Computed values

Crystal	Case	Theory	Remark	Result
InGaZnO4 in a low-density amorphous state at 4.75 g/cm³	Zn atom (neighbours O at 1.85, 1.89 and 1.90 Å; nearest metal Ga at 2.88 Å; 2.46 Å from the defect) at an O vacancy (charge +2; the missing O was bonded to 1 In, 1 Ga and 1 Zn; nearest metals In at 2.4 Å, Zn at 2.5 Å, Ga at 3.0 Å, Ga at 3.4 Å and Zn at 3.8 Å)	HSE06 ΔSCF on r²SCAN geometries	not checked against measurements; a learned potential made the glass; includes a lasting rearrangement of the glass; without the cell's charged background, about 0.2 eV higher per unit of positive charge	zinc 2p core-level binding energy minus its mean value in the film without defects -0.04 eV
β-Ga2O3:Sb (C2/m) with [Sb] = 1.6×10²¹ cm⁻³ (4.17% of the Ga sites)	periodic array of neutral dopants, site beside 6 O, at the undoped r2SCAN lattice, lowest competing form, moved to the site beside 4 O, site symmetry 1	r²SCAN	not checked against measurements	energy relative to the preferred form with site symmetry m 0.28 eV; average Sb nearest-neighbor distance 2.037 Å; shortest bond length around Sb 1.988 Å; longest Sb nearest-neighbor bond length 2.094 Å; Sb off-center displacement 0.39 Å
amorphous HfO2 with 6.7 OH per 100 Å² of surface	reaction O-H* + HfCl4 → O-HfCl3* + HCl at a full inhibitor layer of butylamine (bound by BuNH2 + OH* → C4H10N* + H2O; 4.2 per nm²), less one molecule per cell,, 1.19 nm² supercell	HSE06-D3(BJ)//r²SCAN+rVV10	not checked against measurements; one patch of a glass that a learned potential made; the separated products may be too high	energy of the separated products relative to the separated reactants -1.24 eV
gas-phase dissociation MgMe2⁺ → MgMe⁺ + CH3	-	ωB97M-V//ωB97X-D3(BJ)	not checked against measurements	E_diss at 0 K 0.99 eV
H/Si(110) surface, H-covered everywhere but the reaction site	reaction SiH3CH3(g) → SiH3* + CH3* (dissociative adsorption) at two bonded surface atoms (bare Si and bare Si), 1.25 nm² surface cell	r²SCAN+rVV10	-	Si–Si distance for the bond formed in the reaction, in the product 2.36 Å; r(C-Si), bond formed, in the product geometry 1.89 Å
wurtzite Al0.75Sc0.25N alloyed with Ga at 8.33% of the cation sites	(0001) film, biaxial strain ε = -1%, one Al32Sc12Ga4N48 quasirandom cell, no domain walls	r²SCAN	not checked against measurements	piezoelectric constant e33 1.76 C m⁻²; piezoelectric constant e31 -0.70 C m⁻²; piezoelectric constant e15 -0.33 C m⁻²; thin-film piezoelectric stress constant e31,f (clamped) -1.50 C m⁻²
bixbyite In2O3	Al substituting for In paired with Si substituting for In, charge +1, on the In site with 6 O at 2.18 Å and the In site with 6 O at 2.13 to 2.23 Å, atom: Si with 4 O at 1.66 to 1.69 Å, part of the defect	r²SCAN ΔSCF	such values missed their lab check; the frozen core may make Si's shifts 10 to 20% too large	Si 2p core-level binding energy shift relative to substitutional Si on the In site in charge state +1 -0.56 eV; initial-state component of the Si 2p XPS chemical shift, referenced to silicon substituting for indium in the +1 charge state -0.87 eV; final-state screening term in ΔEB(Si 2p) relative to Si_In(q = +1) 0.31 eV
non-crystalline In-Ga oxide of metal composition In:Ga = 1:1	O atom (bonded to 1 In and 2 Ga; 3.72 Å from the defect) at an O vacancy (charge +2; the missing O was bonded to 2 In and 1 Ga; nearest metals In at 2.1 Å, Ga at 2.5 Å, In at 2.6 Å, In at 3.2 Å and In at 3.3 Å)	LAK on r²SCAN geometries	such values missed their lab check; a learned potential made the glass; includes a lasting rearrangement of the glass	¹⁷O quadrupole coupling C_Q (eQV_zz/h) 4.92 MHz